compound	symmetry	system	functional	near-Fermi-level density of states (DOS, window half-width ≈ 0.4 eV) [states/eV per atom]
V2MoSe6	P1, triclinic	Cm order	BEEF-vdW	0.466